According to r²SCAN+rVV10, F-covered Rh(111) at a coverage of 1.3 F atoms/nm², starting from the clean surface (0.75 nm² supercell) (remark: its electronic state is in doubt; r2SCAN+rVV10's magnetism here may be an artefact) has a ⟨Q_Bader⟩ for added F bound to 3 Rh at an fcc site of -0.64 e and an average bond distance r(F–Rh) at the fcc adsorption site (added F coordinated by 3 Rh) of 2.222 Å. At the r²SCAN+rVV10 level, initially bare wurtzite ZnO(10-10) with 1.5 O/nm² each replaced by 2 Br (1.34 nm² supercell) (remark: a rebuilt layer, which a real surface needn't reach) shows a mean atoms-in-molecules (AIM) charge by Bader partitioning for added Br with Zn coordination number 3 of -0.53 e and an average Br–Zn distance for added Br with 3 bonded Zn neighbours of 2.576 Å. According to r²SCAN+rVV10, initially bare monoclinic HfO2(-111), after adsorbing 5.3 HCl per nm² (1.31 nm² cell) (remark: a rebuilt layer, which a real surface needn't reach) has a mean atoms-in-molecules (AIM) charge by Bader partitioning for added Cl with Hf coordination number 1 of -0.70 e and an average Cl–Hf distance for added Cl with 1 bonded Hf neighbours of 2.542 Å. At the r²SCAN+rVV10 level, hydroxyl-terminated cubic bixbyite Y2O3(111) carrying 3.1 bridging OH groups per nm², after 0.5 OH groups per nm² were each replaced by one Br (1.94 nm² supercell) shows a mean atoms-in-molecules (AIM) charge by Bader partitioning for added Br with Y coordination number 3 of -0.81 e and an average Br–Y distance for added Br with 3 bonded Y neighbours of 3.096 Å. At the r²SCAN+rVV10 level, initially bare tetragonal SrTiO3(001), SrO-ended, after adsorbing 5.0 HF per nm² (1.21 nm² cell) (remark: a rebuilt layer, which a real surface needn't reach) shows a mean atoms-in-molecules (AIM) charge by Bader partitioning for added H with O coordination number 1 of 0.62 e and an average H–O distance for added H with 1 bonded O neighbours of 0.982 Å. According to r²SCAN+rVV10, a rearranged form of bare monoclinic ZrO2(001), after adsorbing 2.8 HBr per nm² (1.07 nm² cell) (remark: a rebuilt layer, which a real surface needn't reach) has a mean atoms-in-molecules (AIM) charge by Bader partitioning for added H with O coordination number 1 of 0.62 e and an average H–O distance for added H with 1 bonded O neighbours of 0.975 Å. According to r²SCAN+rVV10, reconstructed hydroxylated hexagonal La2O3(0001) with OH groups after adsorption of 3.3 HF/nm² (1.20 nm² supercell) (remark: a rebuilt layer, which a real surface needn't reach) has a mean q_Bader of added F (bound to 3 La, at least one of them > 0.6 Å above the F) of -0.82 e and a mean length of the bonds from added F to its La neighbours (3 bonded, one or more over 0.6 Å higher than the F) of 2.489 Å.